DFT results

When BiSbSe3 (R3m) (under 8 GPa pressure) is calculated with PET-OMAD-S (machine-learned potential), the cell volume per atom is 23.0 Å3/atom.

We ran PBEsol on ordered TiSi0.5Ge0.5 (P-6m2) (-1.6% isotropic strain within the (0001) plane) and found that its out-of-plane strain normal to (0001) is 1.874 %.

We ran SevenNet-0 (machine-learned potential) on NiTiGe2 (Pmn2_1) (-0.75% strain applied along the [100] axis) (remark: doubtful: it relaxed to a cell whose proportions differ from the given one's by over 8%) and found that its cell volume per atom is 14.8 Å3/atom.

When Ni5Pd2PtSi8 (Pm) (-3% isotropic strain within the (100) plane) is calculated with PBEsol, the electronic density of states near the Fermi level (within about 0.4 eV) is 0.273 states/eV per atom, the energy difference ΔE with respect to the unstrained lattice is 21.98 meV per atom and the average in-plane normal stress (+ tensile, − compressive) is -9.024 GPa.

When CdCoO2 (P-4m2) is calculated with PBEsol (remark: not the ground state), the wavenumber of the lowest-lying optical phonon at the Brillouin zone centre (negative if imaginary) is 89.93 cm-1.

We ran LDA on AgNbZrLi (Pmm2) and found that its calculated band gap is 0.00 eV.

When HfO2 (Pca21) is calculated with r2SCAN, the harmonic mean of the directional hole effective masses is 1.898 m0.

When NiCoSi4 (P4/mmm) (+1% strain applied along the [001] axis) is calculated with PBEsol, the electronic density of states near the Fermi level (within about 0.2 eV) is 0.203 states/eV per atom.